First-principles data

Cr₃Mo₂Ta₃N₄ (space group P4mm, No. 99), neutral molybdenum-on-chromium antisite (14-fold site), 48-atom supercell, referenced to the pure elements
functional: PBEsol
E_f: 0.28 eV

RbKPb2I6 (space group R3), neutral H interstitial, 30-atom cell, from the pure elements
functional: r²SCAN+rVV10
E_f: 2.45 eV

Au₂SrBa₄O₈ (space group I4/mmm, No. 139), neutral interstitial barium, 30-atom supercell, referenced to the pure elements
functional: PBEsol
E_f: 0.50 eV

X2-Sc₂SiO₅, neutral helium interstitial, 32-atom supercell, referenced to the pure elements
functional: LAK
remark: doubtful: it includes the strain energy of another functional's geometry
E_f: 0.72 eV

A15 BiNb₃, neutral niobium vacancy defect, Bi-rich case, periodic cell with 32 atoms
functional: PBEsol
E_f: 2.15 eV

Al₃Ag₄ (space group R3, No. 146), neutral silver vacancy defect (site 2 of 2), Ag-rich case, periodic cell with 28 atoms
functional: MACE-MPA-0 (machine-learned potential)
E_f: 0.59 eV

InSc₄GeC₂ (space group P6̄m2, No. 187), neutral indium-on-scandium antisite (site 1 of 2), 32-atom supercell, referenced to the pure elements
functional: HSE06
remark: doubtful: it includes the strain energy of another functional's geometry
E_f: 2.69 eV

MoTiSeTe₃ (space group P1̄, No. 2), neutral copper interstitial, 24-atom supercell, referenced to the pure elements
functional: rVV10
E_f: 0.24 eV

NiCo₄Nb (space group F4̄3m, No. 216), neutral niobium-on-nickel antisite, 24-atom supercell, referenced to the pure elements
functional: HSE06
remark: doubtful: it includes the strain energy of another functional's geometry
E_f: -1.20 eV

In5GaP2Sb4 (space group Pmm2), neutral Ga interstitial, 24-atom cell, from the pure elements
functional: r²SCAN+D3(BJ)
remark: doubtful
E_f: 1.59 eV

LiSbS2 (space group R-3), neutral S vacancy (6-fold site), 48-atom cell, from the pure elements
functional: HSE06
remark: doubtful: it includes the strain energy of another functional's geometry
E_f: 1.50 eV

Hf₄CN₃ (space group P4/mmm, No. 123), neutral carbon vacancy defect, 32-atom supercell, referenced to the pure elements
functional: r²SCAN+rVV10
E_f: 2.15 eV

AgAuF₆ (space group P312, No. 149), neutral fluorine vacancy defect, 24-atom supercell, referenced to the pure elements
functional: r2SCAN
E_f: 1.60 eV

In₃Sc₄YN₈ (space group Pm, No. 6), neutral scandium vacancy defect (site 3 of 4), 32-atom supercell, referenced to the pure elements
functional: HSE06
remark: doubtful: it includes the strain energy of another functional's geometry
E_f: 10.53 eV

PbRbSbCl₆ (space group P312, No. 149), neutral hydrogen interstitial, 27-atom supercell, referenced to the pure elements
functional: r2SCAN
E_f: 1.10 eV

Al₂Co₉Nb (space group P4/mmm, No. 123), neutral niobium-on-aluminum antisite, 48-atom supercell, referenced to the pure elements
functional: PBEsol
E_f: 0.18 eV

Mg2CdZn4O7 (space group R3m), neutral Mg-on-Zn antisite (site 1 of 4), 42-atom cell, from the pure elements
functional: HSE06
E_f: -2.37 eV

In2Al5AsSb6 (space group Imm2), neutral As-on-In antisite (next to 2 As and 2 Sb), 28-atom cell, from the pure elements
functional: r2SCAN
E_f: 1.78 eV

Al2B4N3P3 (space group C222), neutral N vacancy (next to 2 B), 48-atom cell, from the pure elements
functional: r2SCAN
E_f: 3.81 eV

CuCa₄ (space group P1̄, No. 2), neutral calcium vacancy defect (10-fold site), Cu-rich case, periodic cell with 30 atoms
functional: r2SCAN
remark: doubtful: a label or description may not fit the structure that was computed
E_f: 0.71 eV

Sc5Ru4Ga (space group P4/mmm), neutral Sc vacancy (site 3 of 3), 40-atom cell, from the pure elements
functional: r2SCAN
E_f: 3.54 eV

Ba3ScTa2O9 (space group P-3m1), neutral O interstitial, 30-atom cell, from the pure elements
functional: MACE-MPA-0 (machine-learned potential)
E_f: -0.49 eV

Zn₆Ir₃Mg₂ (space group C2/m, No. 12), neutral iridium vacancy defect (next to 1 Ir, 3 Mg and 8 Zn), 33-atom supercell, referenced to the pure elements
functional: PET-OMat-S (machine-learned potential)
E_f: 0.99 eV

VTiO₃ (space group R32, No. 155), neutral oxygen vacancy defect (site 1 of 2), 40-atom supercell, referenced to the pure elements
functional: r2SCAN
remark: not the ground state
E_f: 5.99 eV

Al₄CoRh₂ (space group P4/mmm, No. 123), neutral cobalt-on-rhodium antisite (site 2 of 2), 28-atom supercell, referenced to the pure elements
functional: MACE-MPA-0 (machine-learned potential)
E_f: 1.04 eV

PdZnF4 (space group I-4), neutral Pd vacancy, 24-atom cell, from the pure elements
functional: r2SCAN
remark: doubtful: it includes the strain energy of another functional's geometry
E_f: 2.31 eV

Ir₅Ge₇ (space group I4mm, No. 107), neutral germanium-on-iridium antisite (10-fold site), Ge-rich case, periodic cell with 36 atoms
functional: r2SCAN
E_f: 0.77 eV

NbWIrO9 (space group P3), neutral Nb interstitial, 36-atom cell, from the pure elements
functional: HSE06
remark: doubtful: it includes the strain energy of another functional's geometry
E_f: -10.74 eV

CuNb₂Ti (space group P4mm, No. 99), neutral titanium-on-niobium antisite (next to 2 Cu, 8 Nb and 4 Ti), 32-atom supercell, referenced to the pure elements
functional: HSE06
remark: doubtful: it includes the strain energy of another functional's geometry
E_f: 0.27 eV

VTa4NbC6 (space group P3m1), neutral Ta vacancy (site 1 of 4), 48-atom cell, from the pure elements
functional: LDA
remark: doubtful: it includes the strain energy of another functional's geometry
E_f: 5.47 eV

Al₂Ga₄P₃Sb₃ (space group Pm, No. 6), neutral gallium-on-antimony antisite (next to 1 Al and 3 Ga), 24-atom supercell, referenced to the pure elements
functional: r²SCAN+SOC
remark: doubtful
E_f: 0.98 eV

CuRu₂Ti₃ (space group P4/mmm, No. 123), neutral titanium-on-ruthenium antisite, 24-atom supercell, referenced to the pure elements
functional: LDA
remark: doubtful: it includes the strain energy of another functional's geometry
E_f: 1.66 eV